{"compound": "AsMg2MnO6", "space_group": "P1, triclinic", "method": "r2SCAN+U", "elastic constant C45 [GPa]": -1.8, "elastic constant C46 [GPa]": 6.6, "elastic constant C56 [GPa]": -4.4}
{"compound": "Bi2Pd3Se2", "space_group": "C2/m, monoclinic", "method": "r2SCAN", "elastic constant C11 [GPa]": 92.8, "elastic constant C12 [GPa]": 46.3, "elastic constant C13 [GPa]": 48.6, "elastic constant C22 [GPa]": 87.9, "elastic constant C23 [GPa]": 40.4, "elastic constant C33 [GPa]": 84.6}
{"compound": "MgN4NbSc2", "space_group": "P2/m, monoclinic", "method": "r2SCAN", "elastic constant C44 [GPa]": 163, "elastic constant C55 [GPa]": 159, "elastic constant C66 [GPa]": 187, "elastic constant C15 [GPa]": 1.5, "elastic constant C25 [GPa]": 0.5, "elastic constant C35 [GPa]": -7.5}
{"compound": "Tb3Si2S8I", "space_group": "C2/c", "method": "r2SCAN", "elastic constant C44 [GPa]": 37.2, "elastic constant C55 [GPa]": 16.7, "elastic constant C66 [GPa]": 27.9, "elastic constant C15 [GPa]": 7.9, "elastic constant C25 [GPa]": -5.6, "elastic constant C35 [GPa]": -5.8}
{"compound": "Tl3InO3", "space_group": "P21/m", "method": "r2SCAN+rVV10", "elastic constant C46 [GPa]": -0.9}
{"compound": "alpha-CuMoO4", "space_group": "P-1, triclinic", "method": "r2SCAN", "elastic constant C11 [GPa]": 153, "elastic constant C12 [GPa]": 59.3, "elastic constant C13 [GPa]": 46.3, "elastic constant C22 [GPa]": 74.8, "elastic constant C23 [GPa]": 32.1, "elastic constant C33 [GPa]": 60.0}
{"compound": "Al4Cu4Sr3", "space_group": "I-43m, cubic", "method": "r2SCAN", "remark": "elastically unstable", "elastic constant C11 [GPa]": 115, "elastic constant C12 [GPa]": 30.2, "elastic constant C44 [GPa]": -4.5}
{"compound": "C15H12N2O3", "space_group": "P21, monoclinic", "method": "r2SCAN+rVV10", "elastic constant C46 [GPa]": 0.0}
{"compound": "BNa3P2", "space_group": "P21/c, monoclinic", "method": "r2SCAN", "elastic constant C44 [GPa]": 9.5, "elastic constant C55 [GPa]": 8.9, "elastic constant C66 [GPa]": 16.7, "elastic constant C15 [GPa]": 1.0, "elastic constant C25 [GPa]": 2.9, "elastic constant C35 [GPa]": -3.0}
{"compound": "CrMo14W", "space_group": "P4/mmm, tetragonal", "method": "r2SCAN", "elastic constant C11 [GPa]": 480, "elastic constant C12 [GPa]": 151, "elastic constant C13 [GPa]": 151, "elastic constant C33 [GPa]": 480, "elastic constant C44 [GPa]": 106, "elastic constant C66 [GPa]": 105}
{"compound": "Cu2Te3Zr", "space_group": "C2/m, monoclinic", "method": "r2SCAN+rVV10", "elastic constant C46 [GPa]": 1.7}
{"compound": "GaNbSb", "space_group": "P4/nmm, tetragonal", "method": "r2SCAN", "elastic constant C11 [GPa]": 202, "elastic constant C12 [GPa]": 99.6, "elastic constant C13 [GPa]": 74.4, "elastic constant C33 [GPa]": 229, "elastic constant C44 [GPa]": 92.6, "elastic constant C66 [GPa]": 128}
{"compound": "SrMoO3(HAsO4)·H2O", "space_group": "C2/c", "method": "r2SCAN", "elastic constant C46 [GPa]": -8.0}
{"compound": "Ag6GeMg5", "space_group": "Immm, orthorhombic", "method": "r2SCAN", "elastic constant C44 [GPa]": 51.0, "elastic constant C55 [GPa]": 10.8, "elastic constant C66 [GPa]": 53.9}
{"compound": "IrLa7Rh4", "space_group": "Cm, monoclinic", "method": "r2SCAN", "elastic constant C46 [GPa]": 1.6}
{"compound": "CoEr2O14S2Te2", "space_group": "P-1, triclinic", "method": "r2SCAN+U", "elastic constant C44 [GPa]": 42.0, "elastic constant C55 [GPa]": 42.8, "elastic constant C66 [GPa]": 27.1, "elastic constant C14 [GPa]": 4.7, "elastic constant C15 [GPa]": -12.9, "elastic constant C16 [GPa]": 17.9}